DFT results

polar orthorhombic HfO2 (No. 29), lanthanum–tantalum complex (La_Hf–Ta_Hf), charge +1, spin 1/2, about C1 symmetry, nucleus: Ta with 7 O at 1.93 to 2.24 Å, part of the defect, 5.1 Å from the atom with the most spin
functional: PBEsol on HSE06 geometries
remark: a lower, rearranged state exists; the electron may be partly the host's own
net spin on the atom (in its Voronoi cell): 0.000 electrons

surface reaction TaF5* + Al* ⟶ TaF4* + AlF* over Al-terminated Al3Ta(110) with 17.2 nm⁻² of preadsorbed Al, 1.4 nm² of surface per periodic cell
functional: harmonic transition-state theory on r²SCAN+rVV10//rev-vdW-DF2
remark: the same calculation in rev-vdW-DF2 missed its lab check on clean surfaces' barriers; the barrier may be too low, as DFT didn't follow the whole path; a lower minimum lies just before the saddle; DFT didn't follow the whole path; may be too fast, as any rise to the separated fragments isn't counted
log10 of the forward rate constant in s⁻¹ (200 °C, per site at unit coverages): 7.5
log10 of the forward rate constant in s⁻¹ (300 °C, per site at unit coverages): 8.3
log10 of the forward rate constant in s⁻¹ (400 °C, per site at unit coverages): 8.8

amorphous oxide with a metal composition of In:Ga:Zn = 1:2:1, Zn atom (bonded to 4 O; 2.74 Å from the defect) at an O vacancy (charge +2; the missing O was bonded to 1 In and 2 Ga; nearest metals In at 2.4 Å, Ga at 2.4 Å, Zn at 2.7 Å, Zn at 2.8 Å and Zn at 3.0 Å)
functional: r2SCAN
remark: such values missed their lab check; a learned potential made the glass
quadrupole coupling C_Q of ⁶⁷Zn: 13.7 MHz
field-gradient asymmetry η: 0.78

nitrogen vacancy near the interface of (0001)-oriented Al0.25Ga0.75N with Al2O3, Ga-face Al0.25Ga0.75N(0001)/Al2O3, interface no. 1, 1.5 Å on the Al0.25Ga0.75N side
functional: HSE06
remark: one site in one model; the defect moves or rebonds away from this site; includes a wider rearrangement of the stack; an unsure charge correction; this method missed its lab check
transition level above valence band of Al0.25Ga0.75N (+3/+1): 2.37 eV

cleavage of the Sn-O bond of a Sn(CH3)2(OH)-OSn(OH)2CH3 model cluster (tin-oxo resist) by the anion OH⁻ in water, extra explicit H2O: 3, etchant: 1 mol/L, reaction type: hydrolysis
functional: r²SCAN-D4/SMD//B3LYP-D4
remark: this method missed its lab check; includes the metal's uptake of water; the metal may hold too few waters; forms with a further bridge, which can be much lower, were left out
Gibbs energy of the reactant complex relative to the separated reactants (25 °C): -34.9 kJ/mol
Gibbs energy of the product complex relative to the separated reactants (25 °C): -28.7 kJ/mol

reaction Ti(N(CH3)2)3(Cp)* + H* → Ti(N(CH3)2)2(Cp)* + HN(CH3)2* on Si-terminated C54-TiSi2(111) precovered with 13.2 H per nm², 1.82 nm² of surface per periodic cell
functional: r²SCAN+rVV10//rev-vdW-DF2
remark: the same calculation in rev-vdW-DF2 missed its lab check on clean surfaces' barriers; the surface itself rearranges; the layer rearranges into a lower form than its reference; the layer has a lower arrangement that the search missed; the barrier may be too high, as the path starts above the reactants' lowest state; the layer rearranges into a higher form than its reference, and a lower one may exist; the search may have missed a lower arrangement of the layer; may include a further rebuilding of the surface; the barrier may be too low, as DFT didn't follow the whole path; a lower path may have been missed; DFT didn't follow the whole path
activation barrier from the separately adsorbed reactants: 3.29 eV

short-circuited metal-insulator-metal stack (metal: Pt(111), insulator: wurtzite AlN(0001)), 8 cation planes thick, fcc Pt strained to fit the film, single domain, with 1/3 O added for each outermost cation at its top interface
functional: TASK on r²SCAN+rVV10 geometries
remark: not checked against measurements; an electrode reconstructed; an interface reacted; such voltages were far off in lab checks, mostly with the wrong sign
built-in voltage (top electron barrier minus bottom, at zero displacement field): -0.83 V

Mg_Ru substitutional defect in amorphous Ru72B28, unweighted average over sites
functional: PBEsol on r²SCAN geometries
remark: not checked against measurements; a learned potential made the glass
substitution energy (against bulk Mg and bulk Ru): 0.06 eV

Si-Si + 2Cl complex at a regular bond near the nitrided SiO2/Si(001) interface, depth in Si = 1.2 Å, relative to interface 1
functional: HISS
remark: one site in one model; includes a wider rearrangement of the stack; the defect moves or rebonds away from this site; not checked against measurements
binding energy (positive if bound) relative to 2 free Cl atoms (Fermi level at the VBM of Si): 3.54 eV

aqueous-phase ligand substitution step [Fe(C3H4N2)(H2O)5]²⁺ + C3H4N2 ⇄ [Fe(C3H4N2)2(H2O)4]²⁺ + H2O, ligand, in any protonation state: imidazole
functional: ωB97M-V/SMD//B3LYP-D4 with 12 explicit outer waters
remark: this method missed its lab check; the method's mean absolute error on like measurements is 2.5 log units
log10 of the binding constant at 25 °C: 2.0
standard Gibbs energy of reaction at 25 °C: -11.2 kJ/mol

amorphous oxide with a metal composition of In:Ga:Zn = 2:3:1, O atom (bonded to 2 In and 2 Ga; 2.86 Å from the defect) at an O vacancy holding two H (charge 0; as two H on metals; the missing O was bonded to 1 In and 2 Ga; nearest metals Ga at 1.8 Å, In at 2.2 Å, Ga at 2.4 Å, Ga at 3.4 Å and Ga at 3.8 Å)
functional: HSE06 on r²SCAN geometries
remark: such values missed their lab check; a learned potential made the glass
quadrupole coupling C_Q of ¹⁷O: -3.60 MHz

beta-Ga2O3, calcium–hydrogen complex (Ca_Ga–H_i), charge state 0, at the Ga site coordinated by 6 O at 1.94–2.07 Å
functional: r2SCAN
remark: such values missed their lab check
initial-state O 1s binding-energy shift from the perfect crystal (one atom 0.9 Å from the defect's centre): 1.13 eV
initial-state O 1s binding-energy shift from the perfect crystal (one atom 2.5 Å from the defect's centre): -0.55 eV
initial-state O 1s binding-energy shift from the perfect crystal (one atom 2.6 Å from the defect's centre): -0.29 eV
initial-state O 1s binding-energy shift from the perfect crystal (one atom 2.8 Å from the defect's centre): 0.02 eV
initial-state O 1s binding-energy shift from the perfect crystal (one atom 3.0 Å from the defect's centre): -0.81 eV
initial-state O 1s binding-energy shift from the perfect crystal (one atom 3.1 Å from the defect's centre, the lower in value of 2 sorts there): -0.86 eV